Simulation summary

Calculations on Pt on Ga's site in wurtzite GaN [P63mc] (charge +2, spin 1/2, about Cs symmetry, nucleus: Ga with 4 N at 1.92 to 2.01 Å, 3.21 Å from the atom with the most spin, mean of 4 alike) with PBEsol on HSE06 geometries yield a quadrupole coupling eQVzz/h of ⁶⁹Ga of 24.4 MHz and a net spin on the atom (in its Voronoi cell) of 0.000 electrons.